Calculated properties

## AgHf₁₆C₁₂S₈ in R3m, no. 160
DFT-r2SCAN results
formation energy: -1.2 eV per atom

## AcSBr in Pnma, no. 62
r2SCAN+rVV10 results
volume: 28 Å³ per atom

## AlNiGe(331) surface in F-43m, no. 216, no spin
DFT-r2SCAN results
surface energy: 1.5 J/m²

## Cd₆GeTe₈ in Imm2, no. 44
r2SCAN+rVV10 results
formation energy: -0.4 eV per atom